the reaction CCHCHCHCCH2CH2CO* → CCHCHCHCCHCH2CO* + H* on Rh(111)
functional: harmonic transition-state theory on rev-vdW-DF2
remark: this method missed its lab check on barriers
log₁₀ of the forward rate constant k$_{f}$ (s⁻¹) at 200 °C: 7.6
log₁₀ of the forward rate constant k$_{f}$ (s⁻¹) at 300 °C: 8.6
log₁₀ of the forward rate constant k$_{f}$ (s⁻¹) at 400 °C: 9.3
base-10 logarithm of the per-site reverse rate constant in s⁻¹ at 300 °C and unit coverages: 6.4

the reaction SiBr2(CH3)2* → SiBr(CH3)2* + Br* on W(110)
functional: harmonic transition-state theory on rev-vdW-DF2
remark: this method missed its lab check on barriers; the barrier may be too low, as DFT didn't follow the whole path
log₁₀ of the forward rate constant k$_{f}$ (s⁻¹) at 200 °C: 9.7
log₁₀ of the forward rate constant k$_{f}$ (s⁻¹) at 300 °C: 10.2
log₁₀ of the forward rate constant k$_{f}$ (s⁻¹) at 400 °C: 10.5
base-10 logarithm of the per-site reverse rate constant in s⁻¹ at 300 °C and unit coverages: 9.4
log₁₀ of the surface reaction probability per collision from the gas phase at 300 °C: 0.0

the reaction CH2N* → CH2* + N* on Co/Si-terminated CoSi(100)
functional: harmonic transition-state theory on RPBE//rev-vdW-DF2
log₁₀ of the forward rate constant k$_{f}$ (s⁻¹) at 200 °C: -2.6
log₁₀ of the forward rate constant k$_{f}$ (s⁻¹) at 300 °C: 0.2
log₁₀ of the forward rate constant k$_{f}$ (s⁻¹) at 400 °C: 2.2
base-10 logarithm of the per-site reverse rate constant in s⁻¹ at 300 °C and unit coverages: 3.0

reaction Ti(Cp)* + H* → Ti* + CpH* on Al-terminated Al3Ti(110)
functional: harmonic transition-state theory on optB88-vdW//rev-vdW-DF2
remark: the same calculation in rev-vdW-DF2 missed its lab check on barriers; the saddle is only one stage's, and another may be higher; DFT didn't follow the whole path
base-10 logarithm of the per-site forward rate constant in s⁻¹ at 200 °C and unit coverages: -17.8
base-10 logarithm of the per-site forward rate constant in s⁻¹ at 300 °C and unit coverages: -12.5
base-10 logarithm of the per-site forward rate constant in s⁻¹ at 400 °C and unit coverages: -8.9
base-10 logarithm of the per-site reverse rate constant in s⁻¹ at 300 °C and unit coverages: 6.7